{"formula": "LiZrPt2", "sg": "No. 225", "xc": "r2SCAN", "lowest plasma frequency of any direction [eV]": 7.05, "highest plasma frequency of any direction [eV]": 7.05, "root-mean-square Fermi velocity [10⁵ m/s]": 8.17, "resistivity times mean free path [10⁻¹⁶ Ω m²]": 8.2, "resistivity times mean free path, along the best axis [10⁻¹⁶ Ω m²]": 8.2, "resistivity times mean free path, along the worst axis [10⁻¹⁶ Ω m²]": 8.2}
{"formula": "MoNiP2", "sg": "No. 194", "xc": "r2SCAN", "lowest plasma frequency of any direction [eV]": 3.34, "highest plasma frequency of any direction [eV]": 3.51, "root-mean-square Fermi velocity [10⁵ m/s]": 4.78, "resistivity times mean free path [10⁻¹⁶ Ω m²]": 20.8, "resistivity times mean free path, along the best axis [10⁻¹⁶ Ω m²]": 20.1, "resistivity times mean free path, along the worst axis [10⁻¹⁶ Ω m²]": 21.2}
{"formula": "Zr7N", "sg": "No. 148", "xc": "PBEsol", "lowest plasma frequency of any direction [eV]": 3.13, "highest plasma frequency of any direction [eV]": 3.42, "root-mean-square Fermi velocity [10⁵ m/s]": 2.54, "resistivity times mean free path [10⁻¹⁶ Ω m²]": 12.2, "resistivity times mean free path, along the best axis [10⁻¹⁶ Ω m²]": 11.6, "resistivity times mean free path, along the worst axis [10⁻¹⁶ Ω m²]": 13.4}
{"formula": "LiPt2Ga", "sg": "No. 225", "xc": "PBE", "lowest plasma frequency of any direction [eV]": 6.48, "highest plasma frequency of any direction [eV]": 6.48, "root-mean-square Fermi velocity [10⁵ m/s]": 6.17, "resistivity times mean free path [10⁻¹⁶ Ω m²]": 9.1, "resistivity times mean free path, along the best axis [10⁻¹⁶ Ω m²]": 9.1, "resistivity times mean free path, along the worst axis [10⁻¹⁶ Ω m²]": 9.1}
{"formula": "ZrCl", "sg": "No. 166", "xc": "r2SCAN", "lowest plasma frequency of any direction [eV]": 0.10, "highest plasma frequency of any direction [eV]": 1.18, "root-mean-square Fermi velocity [10⁵ m/s]": 1.85, "resistivity times mean free path [10⁻¹⁶ Ω m²]": 111.5, "resistivity times mean free path, along the best axis [10⁻¹⁶ Ω m²]": 75.0, "spin polarisation of the current, negative for the minority spin [%]": 0.0}
{"formula": "Hf2CS MAX phase", "sg": "No. 194", "xc": "r2SCAN", "lowest plasma frequency of any direction [eV]": 2.76, "highest plasma frequency of any direction [eV]": 3.69, "root-mean-square Fermi velocity [10⁵ m/s]": 6.78, "resistivity times mean free path [10⁻¹⁶ Ω m²]": 30.5, "resistivity times mean free path, along the best axis [10⁻¹⁶ Ω m²]": 26.0, "resistivity times mean free path, along the worst axis [10⁻¹⁶ Ω m²]": 46.5}
{"formula": "YAlGe", "sg": "No. 63", "xc": "r2SCAN", "lowest plasma frequency of any direction [eV]": 3.38, "highest plasma frequency of any direction [eV]": 4.76, "root-mean-square Fermi velocity [10⁵ m/s]": 7.05, "resistivity times mean free path [10⁻¹⁶ Ω m²]": 21.1, "resistivity times mean free path, along the best axis [10⁻¹⁶ Ω m²]": 15.3, "resistivity times mean free path, along the worst axis [10⁻¹⁶ Ω m²]": 30.0}
{"formula": "RhPdH4", "sg": "No. 123", "xc": "r2SCAN", "lowest plasma frequency of any direction [eV]": 5.29, "highest plasma frequency of any direction [eV]": 5.47, "root-mean-square Fermi velocity [10⁵ m/s]": 6.26, "resistivity times mean free path [10⁻¹⁶ Ω m²]": 11.2, "resistivity times mean free path, along the best axis [10⁻¹⁶ Ω m²]": 11.2, "resistivity times mean free path, along the worst axis [10⁻¹⁶ Ω m²]": 11.3}
{"formula": "Cu2PdGa", "sg": "No. 216", "xc": "PBE", "lowest plasma frequency of any direction [eV]": 8.26, "highest plasma frequency of any direction [eV]": 8.26, "root-mean-square Fermi velocity [10⁵ m/s]": 10.16, "resistivity times mean free path [10⁻¹⁶ Ω m²]": 7.3, "resistivity times mean free path, along the best axis [10⁻¹⁶ Ω m²]": 7.3, "resistivity times mean free path, along the worst axis [10⁻¹⁶ Ω m²]": 7.3}
{"formula": "ThSb", "sg": "No. 225", "xc": "r²SCAN+rVV10", "lowest plasma frequency of any direction [eV]": 4.93, "highest plasma frequency of any direction [eV]": 4.93, "root-mean-square Fermi velocity [10⁵ m/s]": 6.23, "resistivity times mean free path [10⁻¹⁶ Ω m²]": 13.6, "resistivity times mean free path, along the best axis [10⁻¹⁶ Ω m²]": 13.6, "resistivity times mean free path, along the worst axis [10⁻¹⁶ Ω m²]": 13.6}
{"formula": "PdSbAs", "sg": "No. 198", "xc": "r2SCAN", "lowest plasma frequency of any direction [eV]": 2.51, "highest plasma frequency of any direction [eV]": 2.51, "root-mean-square Fermi velocity [10⁵ m/s]": 4.45, "resistivity times mean free path [10⁻¹⁶ Ω m²]": 36.9, "resistivity times mean free path, along the best axis [10⁻¹⁶ Ω m²]": 36.9, "resistivity times mean free path, along the worst axis [10⁻¹⁶ Ω m²]": 36.9}
{"formula": "Pt2Ga3", "sg": "No. 164", "xc": "r2SCAN", "lowest plasma frequency of any direction [eV]": 3.93, "highest plasma frequency of any direction [eV]": 5.85, "root-mean-square Fermi velocity [10⁵ m/s]": 8.42, "resistivity times mean free path [10⁻¹⁶ Ω m²]": 16.2, "resistivity times mean free path, along the best axis [10⁻¹⁶ Ω m²]": 13.5, "resistivity times mean free path, along the worst axis [10⁻¹⁶ Ω m²]": 27.1}
{"formula": "Ag3O", "sg": "No. 162", "xc": "r2SCAN", "lowest plasma frequency of any direction [eV]": 1.59, "highest plasma frequency of any direction [eV]": 2.04, "root-mean-square Fermi velocity [10⁵ m/s]": 3.52, "resistivity times mean free path [10⁻¹⁶ Ω m²]": 63.1, "resistivity times mean free path, along the best axis [10⁻¹⁶ Ω m²]": 52.1, "resistivity times mean free path, along the worst axis [10⁻¹⁶ Ω m²]": 70.5}
{"formula": "Lu2Ir2Be", "sg": "No. 71", "xc": "PBEsol", "lowest plasma frequency of any direction [eV]": 3.24, "highest plasma frequency of any direction [eV]": 5.48, "root-mean-square Fermi velocity [10⁵ m/s]": 5.62, "resistivity times mean free path [10⁻¹⁶ Ω m²]": 17.3, "resistivity times mean free path, along the best axis [10⁻¹⁶ Ω m²]": 10.9, "resistivity times mean free path, along the worst axis [10⁻¹⁶ Ω m²]": 24.8}
{"formula": "Li5Pt4", "sg": "No. 164", "xc": "PBEsol", "lowest plasma frequency of any direction [eV]": 2.38, "highest plasma frequency of any direction [eV]": 7.65, "root-mean-square Fermi velocity [10⁵ m/s]": 8.43, "resistivity times mean free path [10⁻¹⁶ Ω m²]": 10.6, "resistivity times mean free path, along the best axis [10⁻¹⁶ Ω m²]": 7.5, "resistivity times mean free path, along the worst axis [10⁻¹⁶ Ω m²]": 58.7}
{"formula": "orthorhombic TiNiSi", "sg": "No. 62", "xc": "PBE", "lowest plasma frequency of any direction [eV]": 0.88, "highest plasma frequency of any direction [eV]": 1.14, "root-mean-square Fermi velocity [10⁵ m/s]": 2.06, "resistivity times mean free path [10⁻¹⁶ Ω m²]": 109.8, "resistivity times mean free path, along the best axis [10⁻¹⁶ Ω m²]": 84.6, "resistivity times mean free path, along the worst axis [10⁻¹⁶ Ω m²]": 131.2}
{"formula": "TlCu2S2", "sg": "No. 139", "xc": "r2SCAN", "lowest plasma frequency of any direction [eV]": 1.83, "highest plasma frequency of any direction [eV]": 3.32, "root-mean-square Fermi velocity [10⁵ m/s]": 3.53, "resistivity times mean free path [10⁻¹⁶ Ω m²]": 21.3, "resistivity times mean free path, along the best axis [10⁻¹⁶ Ω m²]": 16.3, "resistivity times mean free path, along the worst axis [10⁻¹⁶ Ω m²]": 54.3}
{"formula": "LiCu3S", "sg": "No. 129", "xc": "PBEsol", "lowest plasma frequency of any direction [eV]": 0.61, "highest plasma frequency of any direction [eV]": 3.45, "root-mean-square Fermi velocity [10⁵ m/s]": 5.13, "resistivity times mean free path [10⁻¹⁶ Ω m²]": 35.0, "resistivity times mean free path, along the best axis [10⁻¹⁶ Ω m²]": 24.0, "resistivity times mean free path, along the worst axis [10⁻¹⁶ Ω m²]": 400.6}
{"formula": "Ba3TlN", "sg": "No. 62", "xc": "r2SCAN", "lowest plasma frequency of any direction [eV]": 0.61, "highest plasma frequency of any direction [eV]": 1.47, "root-mean-square Fermi velocity [10⁵ m/s]": 2.19, "resistivity times mean free path [10⁻¹⁶ Ω m²]": 120.2, "resistivity times mean free path, along the best axis [10⁻¹⁶ Ω m²]": 68.8, "resistivity times mean free path, along the worst axis [10⁻¹⁶ Ω m²]": 231.7}
{"formula": "YCoIn5", "sg": "P4/mmm", "xc": "r2SCAN", "lowest plasma frequency of any direction [eV]": 3.45, "highest plasma frequency of any direction [eV]": 4.77, "root-mean-square Fermi velocity [10⁵ m/s]": 7.24, "resistivity times mean free path [10⁻¹⁶ Ω m²]": 19.2, "resistivity times mean free path, along the best axis [10⁻¹⁶ Ω m²]": 16.5, "resistivity times mean free path, along the worst axis [10⁻¹⁶ Ω m²]": 29.1}
{"formula": "CaAu2Zn3", "sg": "No. 191", "xc": "r2SCAN", "lowest plasma frequency of any direction [eV]": 5.68, "highest plasma frequency of any direction [eV]": 7.76, "root-mean-square Fermi velocity [10⁵ m/s]": 8.99, "resistivity times mean free path [10⁻¹⁶ Ω m²]": 12.0, "resistivity times mean free path, along the best axis [10⁻¹⁶ Ω m²]": 8.9, "resistivity times mean free path, along the worst axis [10⁻¹⁶ Ω m²]": 14.5}
{"formula": "ZrNbCAs", "sg": "No. 164", "xc": "r2SCAN", "lowest plasma frequency of any direction [eV]": 3.04, "highest plasma frequency of any direction [eV]": 3.17, "root-mean-square Fermi velocity [10⁵ m/s]": 5.83, "resistivity times mean free path [10⁻¹⁶ Ω m²]": 30.4, "resistivity times mean free path, along the best axis [10⁻¹⁶ Ω m²]": 28.9, "resistivity times mean free path, along the worst axis [10⁻¹⁶ Ω m²]": 33.9}
{"formula": "CaNb2As2P", "sg": "No. 164", "xc": "PBE", "lowest plasma frequency of any direction [eV]": 1.33, "highest plasma frequency of any direction [eV]": 3.53, "root-mean-square Fermi velocity [10⁵ m/s]": 3.56, "resistivity times mean free path [10⁻¹⁶ Ω m²]": 21.6, "resistivity times mean free path, along the best axis [10⁻¹⁶ Ω m²]": 15.8, "resistivity times mean free path, along the worst axis [10⁻¹⁶ Ω m²]": 80.6}
{"formula": "LiHfSiAs", "sg": "No. 129", "xc": "r2SCAN", "lowest plasma frequency of any direction [eV]": 1.60, "highest plasma frequency of any direction [eV]": 4.31, "root-mean-square Fermi velocity [10⁵ m/s]": 7.38, "resistivity times mean free path [10⁻¹⁶ Ω m²]": 28.8, "resistivity times mean free path, along the best axis [10⁻¹⁶ Ω m²]": 21.1, "resistivity times mean free path, along the worst axis [10⁻¹⁶ Ω m²]": 104.4}
{"formula": "CaPdAl", "sg": "No. 63", "xc": "r2SCAN", "lowest plasma frequency of any direction [eV]": 3.05, "highest plasma frequency of any direction [eV]": 6.81, "root-mean-square Fermi velocity [10⁵ m/s]": 7.05, "resistivity times mean free path [10⁻¹⁶ Ω m²]": 14.3, "resistivity times mean free path, along the best axis [10⁻¹⁶ Ω m²]": 9.0, "resistivity times mean free path, along the worst axis [10⁻¹⁶ Ω m²]": 31.6}
{"formula": "ThRu2Si2", "sg": "No. 139", "xc": "r2SCAN", "lowest plasma frequency of any direction [eV]": 3.59, "highest plasma frequency of any direction [eV]": 5.92, "root-mean-square Fermi velocity [10⁵ m/s]": 5.51, "resistivity times mean free path [10⁻¹⁶ Ω m²]": 14.3, "resistivity times mean free path, along the best axis [10⁻¹⁶ Ω m²]": 9.0, "resistivity times mean free path, along the worst axis [10⁻¹⁶ Ω m²]": 20.2}
{"formula": "K2MoAs2", "sg": "No. 148", "xc": "r2SCAN", "lowest plasma frequency of any direction [eV]": 0.94, "highest plasma frequency of any direction [eV]": 2.93, "root-mean-square Fermi velocity [10⁵ m/s]": 2.27, "resistivity times mean free path [10⁻¹⁶ Ω m²]": 39.9, "resistivity times mean free path, along the best axis [10⁻¹⁶ Ω m²]": 19.6, "resistivity times mean free path, along the worst axis [10⁻¹⁶ Ω m²]": 82.4}
{"formula": "KYNi3As3O", "sg": "No. 129", "xc": "PBEsol", "lowest plasma frequency of any direction [eV]": 0.39, "highest plasma frequency of any direction [eV]": 5.17, "root-mean-square Fermi velocity [10⁵ m/s]": 4.73, "resistivity times mean free path [10⁻¹⁶ Ω m²]": 13.5, "resistivity times mean free path, along the best axis [10⁻¹⁶ Ω m²]": 9.0, "spin polarisation of the current, negative for the minority spin [%]": 0.0}
{"formula": "LiLaI2", "sg": "P-3m1", "xc": "r²SCAN+rVV10", "lowest plasma frequency of any direction [eV]": 0.72, "highest plasma frequency of any direction [eV]": 3.01, "root-mean-square Fermi velocity [10⁵ m/s]": 4.91, "resistivity times mean free path [10⁻¹⁶ Ω m²]": 40.9, "resistivity times mean free path, along the best axis [10⁻¹⁶ Ω m²]": 28.1, "resistivity times mean free path, along the worst axis [10⁻¹⁶ Ω m²]": 461.8}
{"formula": "CsCu4As2", "sg": "R-3m", "xc": "r2SCAN", "lowest plasma frequency of any direction [eV]": 0.53, "highest plasma frequency of any direction [eV]": 4.65, "root-mean-square Fermi velocity [10⁵ m/s]": 6.26, "resistivity times mean free path [10⁻¹⁶ Ω m²]": 23.0, "resistivity times mean free path, along the best axis [10⁻¹⁶ Ω m²]": 15.5, "resistivity times mean free path, along the worst axis [10⁻¹⁶ Ω m²]": 711.5}
{"formula": "MgTiH4", "sg": "No. 166", "xc": "r2SCAN", "lowest plasma frequency of any direction [eV]": 0.98, "highest plasma frequency of any direction [eV]": 4.53, "root-mean-square Fermi velocity [10⁵ m/s]": 4.73, "resistivity times mean free path [10⁻¹⁶ Ω m²]": 17.2, "resistivity times mean free path, along the best axis [10⁻¹⁶ Ω m²]": 11.7, "resistivity times mean free path, along the worst axis [10⁻¹⁶ Ω m²]": 261.0}
{"formula": "CaPdZn", "sg": "No. 62", "xc": "r2SCAN", "lowest plasma frequency of any direction [eV]": 4.49, "highest plasma frequency of any direction [eV]": 5.32, "root-mean-square Fermi velocity [10⁵ m/s]": 7.06, "resistivity times mean free path [10⁻¹⁶ Ω m²]": 15.6, "resistivity times mean free path, along the best axis [10⁻¹⁶ Ω m²]": 12.6, "resistivity times mean free path, along the worst axis [10⁻¹⁶ Ω m²]": 18.2}